crystal; space group; case; method; remark; result
substitutional As at the Si site near the interface between SiO2 and the polar faces of 4H-SiC; -; 2.5 Å into the amorphous SiO2 from interface 2, the C face, (000-1), of 4H-SiC against SiO2, at a site bonded to 1 C + 3 O; HSE06 hybrid DFT; "one site in one model; this method missed its lab check"; "Fermi level above the 4H-SiC VBM at which charge states 0 and -1 have equal formation energy 2.25 eV; ε(0/-1) relative to the conduction band minimum of 4H-SiC, measured downward 0.88 eV; (0/-1) charge transition level above the a-SiO2 VBM 4.51 eV; thermodynamic transition level (0/-1), energy below the conduction band minimum of amorphous SiO2 2.96 eV"
an O vacancy in amorphous In-Ga-Zn oxide (In:Ga:Zn = 2:1:2); -; 161-atom sample no. 1; HSE06 + transition-state theory with r2SCAN prefactors; "a learned potential made the glass; not checked against measurements; corrected for the glass's own relaxation"; "log10 diffusion coefficient (cm²/s) of the defect with charge +2 at T = 100 °C -20.8; log10 diffusion coefficient (cm²/s) of the defect with charge +2 at T = 200 °C -16.3; log10 diffusion coefficient (cm²/s) of the defect with charge +2 at T = 300 °C -13.5"
diamond (C); -; Sn-vacancy complex (Sn_C–V_C), charge +1, spin 1/2, about C2h symmetry, nucleus: Sn with 6 C at 2.09 to 2.10 Å, part of the defect, 2.09 Å from the atom with the most spin; HSE06 hybrid DFT; -; "atomic spin population (Voronoi partitioning) -0.003 electrons; net s-electron spin within the atom's projector augmented-wave sphere -0.022 electrons; site-projected net spin of p character (PAW sphere) -0.049 electrons; N_d↑ − N_d↓ in the atom's PAW sphere 0.121 electrons; f-orbital spin population in the atom's PAW sphere 0.005 electrons"
ordered Mg0.125Zn0.875Se; F-43m; Mo in an interstitial position (Mo_i), ordered phase of the alloy, optimal growth conditions for incorporation, Mo chemical potential 0 eV relative to its elemental reference; r2SCAN with HSE06 band edges; "a lower state may be missing; not checked against measurements"; "formation energy at the VBM for charge state +2 1.26 eV; formation energy at the VBM for charge state +1 2.64 eV; formation energy at the VBM for charge state 0 4.80 eV; formation energy (E_F = E_g/2) 3.75 eV"
amorphous HfOF2; -; reaction Hf(C2H5)3* + F* + Zn(C2H5)2(g) → Hf(C2H5)4* + ZnF(C2H5)(g) at a top Hf atom (originally bonded to 6 F), 1.39 nm² cell; r2SCAN+rVV10; "not checked against measurements; one site of one small amorphous model"; ligand-uptake reaction energy 1.74 eV
TiSi; Pnma; S diffusing interstitially, ∥ [010], fastest axis; RPBE + harmonic transition-state theory on rescaled r2SCAN geometries and vibrations; "not checked against measurements; most of the impurity would be trapped at vacancies, so a measured diffusivity would be lower"; "common logarithm of the diffusion constant in m² s⁻¹ at 100 °C -25.5; common logarithm of the diffusion constant in m² s⁻¹ at 400 °C -16.9; common logarithm of the diffusion constant in m² s⁻¹ at 800 °C -13.0; diffusion activation energy Q (from the slope of the Arrhenius plot at 400 °C) 1.42 eV; log₁₀ of the diffusivity prefactor in m²/s at 400 °C -6.3"
a-GaZnO (Ga:Zn = 5:1); -; "11 O atoms (those within 4 Å of the defect) at an O vacancy (charge +2; the missing O was bonded to 3 Ga; nearest metals Ga at 1.9 Å, Ga at 2.8 Å, Ga at 2.9 Å, Ga at 3.1 Å and Ga at 3.6 Å)"; r2SCAN meta-GGA; "not checked against measurements; a learned potential made the glass; includes a lasting rearrangement of the glass; without the cell's charged background, about 0.2 eV higher per unit of positive charge"; initial-state ⟨E_B(defect) − E_B(no defect)⟩ for the O 1s level of the same atoms 0.12 eV
wurtzite AlN; P63mc; Co on Al's site, charge 0, spin 2, about Cs symmetry, nucleus: N with 3 Al at 1.88 Å and 1 Co at 1.96 Å, 1.96 Å from the atom with the most spin; HSE06 hybrid DFT; -; "¹⁴N HFC principal value A_ii (lowest in magnitude) 3.87 MHz; principal component of A(¹⁴N) with the second-largest magnitude 4.92 MHz; ¹⁴N HFC tensor principal value of greatest magnitude 9.09 MHz; core spin-polarisation contribution to the ¹⁴N Fermi contact term -2.25 MHz"
amorphous indium gallium zinc oxide with an atomic ratio of In:Ga:Zn = 10:1:1; -; In atom (bonded to 6 O at 2.10 to 2.34 Å), quenched sample no. 7, free of defects; LAK on r2SCAN geometries; "such values missed their lab check, which had only other elements; a learned potential made the glass"; ¹¹⁵In quadrupolar coupling constant C_Q 126 MHz
low-cristobalite SiO2(101) carrying 4.9 single (Q³) SiOH groups per 100 Å²; -; "reaction La-O-H* + SiCl4 → La-O-SiCl3* + HCl (next cycle's ligand exchange; following O-H* + LaCp3 → O-La(C5H5)2* + CpH and then O-La(C5H5)2* + H2O → O-La(C5H5)(OH)* + CpH and then O-La(C5H5)(OH)* + H2O → O-La(OH)2* + CpH; the grafted La is bonded to two O and two OH of the surface), cell area 1.63 nm²"; HSE06-D3(BJ)//r2SCAN+rVV10; the starting surface has a lower form; "computed band gap of the thin slab before the reaction step (surface states included) 6.73 eV; pre-reaction HOMO level of the slab relative to E_vac -7.96 eV; vacuum-referenced LUMO level of the slab prior to the reaction -1.23 eV; computed band gap of the thin slab after the reaction step (surface states included, any gas-phase product removed) 6.76 eV; highest occupied orbital energy E_HOMO of the reacted slab (vacuum level at zero, any gaseous product desorbed) -8.34 eV; slab LUMO energy relative to vacuum after the reaction step (any gaseous product removed) -1.58 eV"
otherwise H-covered 4H-SiC(0001); -; reaction PH3(g) → PH2* + H* (dissociative adsorption) at two neighbouring top atoms (bare Si and bare Si), 0.98 nm² cell; HSE06-D3(BJ)//r2SCAN+rVV10; "r2SCAN+rVV10 missed its lab check on barriers; a spin crossing wasn't calculated"; "activation energy from the adsorbed state 0.08 eV; reverse barrier height E_b,rev 2.35 eV"
hexagonal La2O3; P-3m1; Co incorporated on the La sublattice (Co_La), total magnetization (μB): 3 for q = -1, 2 for q = -2, metastable minimum for q = -2; r2SCAN meta-GGA; "it has rearranged away from the named sites; the carrier changes its orbital on the way; a real capture probably passes through an excited state; one vibration describes it poorly; the host also self-traps holes; such barriers missed their lab check, and real ones can be far lower"; classical hole trapping barrier from configuration-coordinate potential energy curves, defect charge -2 before capture 1.41 eV
Cd adatom on free-standing single-layer hexagonal BN with a four-atom vacancy (one N plus its three nearest neighbours) and 6 O-substituted rim atoms; -; at the site where it adsorbs; r2SCAN+rVV10; -; "net Bader charge of Cd 0.05 e; Cd magnetic moment (Hirshfeld) 0.00 μB; M_tot 0.0 μB; d_min(Cd–O) 3.39 Å; d_min(Cd–B) 3.68 Å"
aqueous reaction H3PO4 + Al(OH)2(NHAlCl2(H2O))(H2O) → P(O)(OH)2(OAlCl2(H2O)) + Al(OH)2(NH2)(H2O); -; pure water as a continuum only, non-dissociated solutes at 1 mol/L; ωB97M-V/C-PCM//B3LYP-D4; checked against only a few measurements; ΔG_rxn at 25 °C -55.8 kJ mol⁻¹
hydroxylated (110) face of rutile SnO2 with 4.7 terminal OH and 4.7 bridging OH per nm²; -; reaction OH* + MeOH → OMe* + H2O (surface group's replacement), 1.29 nm² supercell; ωB97M-V//r2SCAN+rVV10; "not checked against measurements; sensitive to the slab's thickness"; "E_ads before reaction (negative = bound) -0.61 eV; reaction energy with both reactants and products at infinite separation 0.00 eV"
vacancy on the Ge site near the interface of HfO2/SiO2 on Si0.75Ge0.25(001) pseudomorphic to Si; -; 3.1 Å into the Si0.75Ge0.25 from interface 4, the lower (001) face of Si0.75Ge0.25 against SiO2, site bonded to 2 Ge + 2 Si; HSE06 hybrid DFT; "one site in one model; this method missed its lab check"; one third of the trace of the 29Si hyperfine tensor A, atom with the most spin, charge state +1 -201.5 MHz
amorphous indium gallium zinc oxide with an atomic ratio of In:Ga:Zn = 1:1:4; -; "O atom (bonded to 1 Ga and 2 Zn; 3.16 Å from the defect) at an O vacancy (charge +2; the missing O was bonded to 2 In and 2 Zn; nearest metals Zn at 2.2 Å, Zn at 2.2 Å, Ga at 2.7 Å, In at 2.8 Å and In at 2.9 Å)"; r2SCAN meta-GGA; "such values missed their lab check; a learned potential made the glass"; "¹⁷O quadrupole coupling C_Q (eQV_zz/h) 5.25 MHz; asymmetry η_Q of the quadrupole coupling tensor 0.32"
interfacial Ge dangling bond (Si₂Ge back-bonds) at SiO2 on unstrained Si0.5Ge0.5(001); -; 1.4 Å into the Si0.5Ge0.5 from interface 1, total charge 0, reaction: Ge• + H2 → Ge-H + H; HSE06 hybrid DFT; "one path at one site in one model; an end point may not be fully relaxed; this method missed its lab check"; ΔE_rxn (separated reactants → separated products) 1.49 eV
[Hg(C2H7NO)2]2+ in water; -; "roughly seesaw, singlet, ligand bound by 2 alcohol OH and 2 amine N, protonated at coordinated alcohol O ×2; ligand, in any protonation state: ethanolamine"; B3LYP-D4/C-PCM with 12 explicit outer waters; -; "average bond distance between Hg and the amine N of the ligand 2.107 Å; mean Hg–OH bond length to the ligand's alcohol group 2.702 Å; number of hydrogen bonds accepted from the solute by outer-shell water molecules 6; number of hydrogen bonds accepted from outer-sphere water molecules 2"
gas-phase silylation Co(tmeda)Cl2 + SiH2Cl2 → Co(SiHCl2)(tmeda)Cl + HCl; -; tmeda: tetramethylethylenediamine; transition-state theory with Eckart tunneling on PW6B95-D3(BJ)//ωB97X-D3(BJ); not checked against measurements; "log10 of the high-pressure-limit rate constant (cm³ molecule⁻¹ s⁻¹) at 100 °C -34.2; log10 of the high-pressure-limit rate constant (cm³ molecule⁻¹ s⁻¹) at 200 °C -30.3; log10 of the high-pressure-limit rate constant (cm³ molecule⁻¹ s⁻¹) at 300 °C -27.7; log10 of the high-pressure-limit rate constant (cm³ molecule⁻¹ s⁻¹) at 400 °C -25.9"
Nb; Im-3m; free-standing (110) nanofilm (thickness 1.17 nm), 5 atomic layers thick, top surface covered by an ordered fluorine overlayer at 6.4 atoms nm⁻², T = 300 K, current ∥ [1-1-1]; PBEsol on rescaled r2SCAN geometries; not checked against measurements; "ballistic conductance per unit width 17.1 G₀/nm; specific ballistic conductance G_b/A 1.14 ×10¹⁵ S/m²; ballistic conductance per unit area relative to bulk 0.595; electrical conductivity normalized to the bulk value for the same constant relaxation time 0.387; ballistic conductance normalised by that of the bare film for the same transport direction 0.823"
Nb adatom on Rh(111); -; -; DFT (PBEsol); -; "nearest Rh neighbor distance at the minimum-energy binding site 2.32 Å; Δz from the clean surface's topmost atom, at the most stable binding site 1.72 Å; Bader charge at the lowest-energy site 1.02 e; unsigned Hirshfeld spin moment of the adatom in its ground-state adsorption site 0.00 μB; hcp−fcc hollow-site energy difference -0.242 eV"
DMA on the clean TiC(100) surface; -; coverage 0.82 × 10¹⁴ cm⁻², molecular state; r2SCAN+rVV10; this method missed its lab check; adsorption energy (negative if bound) -1.15 eV
H2O2/HCl oxidation of the Si-H bond in the SiGe cluster model SiH2(GeH3)-H, in water; -; microsolvated by 3 additional waters, 1 M etchant with its components preassociated, oxidation in a single step; r2SCAN-D4/SMD//B3LYP-D4; this method missed its lab check; "Gibbs free energy barrier at 25 °C (largest rise from the reactants or any preceding minimum) 86.1 kJ mol⁻¹; log₁₀(k_TST/s⁻¹) per bond (25 °C, [preassociated etchant] = 1 M) -2.3"
a-InZnO (In:Zn = 1:3); -; "O atom (bonded to 1 In and 3 Zn; 2.93 Å from the defect) at an O vacancy (charge +2; the missing O was bonded to 1 In and 3 Zn; nearest metals Zn at 2.4 Å, In at 2.4 Å, Zn at 2.5 Å, Zn at 2.7 Å and Zn at 2.9 Å)"; HSE06 on r2SCAN geometries; "such values missed their lab check; a learned potential made the glass"; ¹⁷O quadrupole coupling C_Q (eQV_zz/h) -3.31 MHz
amorphous In-Ga-Zn oxide (In:Ga:Zn = 3:1:1); -; "O atom (bonded to 2 In and 2 Ga; 2.78 Å from the defect) at an O vacancy holding one H (charge +1; as H on metal; the missing O was bonded to 1 In and 2 Ga; nearest metals Ga at 1.9 Å, Ga at 2.2 Å, In at 2.8 Å, In at 3.4 Å and In at 3.5 Å)"; r2SCAN meta-GGA; "such values missed their lab check; a learned potential made the glass"; "¹⁷O quadrupole coupling C_Q (eQV_zz/h) 2.74 MHz; asymmetry η_Q of the quadrupole coupling tensor 0.44"
amorphous Ga2O3; -; "Ga atom (bonded to 5 O; 3.19 Å from the defect) at interstitial H (charge -1; as H on metal; nearest metals Ga at 1.6 Å, Ga at 2.5 Å, Ga at 3.0 Å, Ga at 3.2 Å and Ga at 3.3 Å)"; HSE06 on r2SCAN geometries; "such values missed their lab check; a learned potential made the glass; usually not the lowest form at this charge; includes a lasting rearrangement of the glass"; ⁷¹Ga quadrupolar coupling constant C_Q 16.9 MHz
bare monoclinic ZrO2(-111); -; "surface O atom (bonded to 3 Zr, and to S of the adsorbate; 0.2 Å below the adsorbate-free surface's top heavy atom) beside reacted SF4 (split into F3S (on O and Zr) and F (on Zr)), coverage 0.75 per nm²"; r2SCAN on r2SCAN+rVV10 geometries; other products may be lower; "Bader atomic charge q(O) in the electronic ground state -1.36 e; atoms-in-molecules (AIM) charge on O with the core vacancy present and its charge counted -0.81 e"
HfO2:Sc (6.25 cat%) in the monoclinic P21/c phase with compensating V_O on 1.56% of sites; -; lattice-matched to the polar phase's (111) plane under +3% biaxial strain, own minimum-energy orientation, cation disorder from a single Hf30Sc2O63 SQS; r2SCAN meta-GGA; not checked against measurements; total energy difference with respect to the Pca2_1 ferroelectric film -53.3 meV per formula unit
rutile (TiO2); -; Cr incorporated on the Ti sublattice (Cr_Ti), charge +1, spin 1/2, about C1 symmetry, nucleus: O with 1 Cr at 1.62 Å and 2 Ti at 2.22 Å, 1.62 Å from the atom with the most spin; HSE06 hybrid DFT; -; "smallest-magnitude principal value of the ¹⁷O hyperfine tensor 2.02 MHz; ¹⁷O HFC principal value A_ii (second largest in magnitude) 8.41 MHz; ¹⁷O A-tensor eigenvalue of largest magnitude 27.5 MHz; core contribution to the ¹⁷O Fermi contact term -20.1 MHz"
clean (110) face of InAs; -; neutral S atom on As's site, 1.57 nm² supercell; RPBE//r2SCAN+rVV10; "r2SCAN+rVV10 missed its lab check; may include the trapping of the dopant's carrier"; "surface segregation energy from the 6th atomic layer, negative if favorable -0.32 eV; E_seg (layer 6 → layer 2), negative if favorable -0.07 eV; E(layer 3) − E(layer 6) 0.03 eV; segregation energy from the sixth to the fourth atomic layer, negative if favourable 0.00 eV"
WC; P-6m2; vacancy-assisted Cd migration, substituting for C, as a complex with a vacant C site; r2SCAN meta-GGA; "this method missed its lab check; an upper bound"; activation energy for diffusion with a frozen-in vacancy concentration 2.69 eV